Simulation summary

LDA run on polar orthorhombic (Pca21) ZrO2 with Si on 3.12% of the cation sites and uncompensated vacancies on 3.12% of the O sites, stress-free, one quasi-random Zr31SiO62 cell, single domain, axis 1 the long one and 3 along the polarization as counted from fluorite (remark: not checked against measurements) finished: piezoelectric constant d33 = -5.9 pm/V, piezoelectric constant d31 = 0.3 pm/V, piezoelectric constant d32 = -1.9 pm/V, piezoelectric constant d15 = -1.4 pm/V, piezoelectric constant d24 = 10.0 pm/V, piezoelectric constant d33,f of a clamped film (along c) = -6.49 pm/V
RPBE on r²SCAN geometries run on rhodium interstitial in amorphous Ti₄₂Si₈N₅₀, largest interstitial voids as initial sites, relaxed, arithmetic mean over sites (remark: not checked against measurements; a learned potential made the glass) finished: solution energy (against bulk Rh) = 0.48 eV
HISS run on near-interface oxygen vacancy in a-HfO₂/a-InGa₃Zn₂O₈, at a depth of 1.7 Å in amorphous InGa₃Zn₂O₈ from interface 2, with 2 Ga, 1 In and 1 Zn nearest neighbors, EF = E_VBM of a-InGa₃Zn₂O₈, relative to molecular O₂ (remark: one site in one model; includes a wider rearrangement of the stack; not checked against measurements) finished: formation energy (charge 0) = 4.04 eV
r²SCAN+rVV10 run on bare TiSi₂ (C54) (001), reaction HfCl4 → HfCl3* + Cl* at a full inhibitor layer of butanal (bound by butanal → C4H7O* + H*; 3.8 per nm²), less one molecule per cell,, lateral cell area: 1.57 nm² (remark: other bonds change too; the inhibitors move aside, over an unknown barrier; the slab has a lower form) finished: Bader charge of the reacting Ti atom at the transition state = 1.38 e, Bader charge of the reacting Hf atom at the transition state = 2.27 e, Bader charge of the reacting Cl atom at the transition state = -0.64 e
HSE06 ΔSCF on r²SCAN+rVV10 geometries run on amorphous Al₂O₃ with 7.2 F atoms/nm², Cl atom (bonded to Hf; one of 4 alike) of intact adsorbed HfCl4, at a coverage of 0.90/nm² (remark: not checked against measurements; one small patch, and a learned potential made the glass; the surface is metastable, as it has a lower form; at best metastable, as a reacted form is lower) finished: core-level Cl 2p3/2 binding-energy shift (relative to Cl bonded to Hf in gaseous HfCl4) = -1.55 eV
LAK on r²SCAN geometries run on a-In-Zn-O (cation ratio In:Zn = 1:3), Zn atom (bonded to 4 O; 2.59 Å from the defect) at interstitial H (charge -1; as a hydroxyl; nearest metals In at 2.3 Å, Zn at 2.4 Å, Zn at 2.6 Å, In at 2.7 Å and Zn at 2.7 Å) (remark: such values missed their lab check; a learned potential made the glass; it may ionize in a larger cell; metals trap two of the electrons, and in HSE06 such forms are almost never as stable as charge +1; the sign means little, as η is near 1) finished: quadrupole coupling C_Q of ⁶⁷Zn = 20.8 MHz
r²SCAN (VASP) run on carborundum in P6₃mc, #186, substitutional O on the Si site at the (4,1) stacking fault on the (0001) plane, polytype 4H, Zhdanov numbers along the outward normal of the Si face, net charge 0 finished: relaxation volume (far from the fault) = -0.1 Å³
HSE06 (relaxed in HSE06) run on V_O defect in amorphous In-Ga oxide, In/Ga = 3/1, Δμ = 0 relative to ½O₂, EF = CBM, sample 6 with 180 atoms (remark: a learned potential made the glass; not checked against measurements) finished: formation energy at the most stable site (charge +2) = 1.50 eV, formation energy at the most stable site (charge 0) = 2.15 eV